First-principles data

formula & symmetry & method & remark & average high-frequency dielectric constant & polarization-averaged long-wavelength refractive index \\
\hline
YSc₂InN₄ & I-4m2 & r²SCAN+D3(BJ) & doubtful & 8.870 & 2.978 \\
InAl₅As₆ & Pmm2 & DFT-PBEsol & doubtful & 10.18 & 3.190 \\